Crystal, System, Functional, Remark, O K-edge XAS onset shift vs. the same atom in the defect-free structure [eV], "O K-edge XANES centroid shift (same atom, with defect minus without) [eV]"
amorphous InGaZnO4 (a-InGaZnO4), "O atom (of a hydroxyl; neighbours Zn at 2.07 Å (which has 5 O), Zn at 2.09 Å (5 O), In at 2.26 Å (7 O); H at 0.988 Å; 0.99 Å from the defect) at interstitial H (charge +1; as a hydroxyl; nearest metals Zn at 2.2 Å, Zn at 2.4 Å, Zn at 2.7 Å, In at 2.7 Å and In at 2.9 Å)", r²SCAN with a full core hole, such values missed their lab check; a learned potential made the glass, 1.64, 0.60